First-principles data

r2SCAN+rVV10//rev-vdW-DF2 predicts that the reaction Ru(CH3)Cp(CO)* → Ru(CH3)(Cp)* + CO* on Ru(0001) (remark: the same calculation in rev-vdW-DF2 missed its lab check) has an E_a from the adsorbed reactant of 0.24 eV.
RPBE//rev-vdW-DF2 predicts that the reaction MoOBr3* → MoBr3* + O* on Mo(110) (remark: a reactant or product has no intact minimum; further bonds break past the saddle) has an E_a from the adsorbed reactant of 0.64 eV.
HSE06 on r2SCAN geometries predicts that an In atom (bonded to 5 O and 1 H; to 6 O without the defect; 2.27 Å from the defect) at an O vacancy holding two H (charge +2; as one H on metal and a hydroxyl; the missing O was bonded to 2 In and 1 Ga; nearest metals Ga at 1.9 Å, In at 2.0 Å, In at 2.3 Å, Ga at 3.3 Å and Zn at 3.6 Å) in melt-quenched amorphous InGaZnO4 (quench rate 3 K/ps) (remark: such values missed their lab check, which had only other elements; a learned potential made the glass) has a QCC C_Q for In-115 of 268 MHz.
r2SCAN+rVV10 gives an isolated Cu adatom at an Ag-alloyed B-type step edge on Cu(111) (Ag in alternate edge sites) (remark: this method missed its lab check on metal adatoms; the adatom is metastable, as it's lower once it enters or rearranges the surface; the added element's arrangement is assumed) an E_ad at the lower side of the step edge (isolated-atom reference, negative = stable) of -3.803 eV.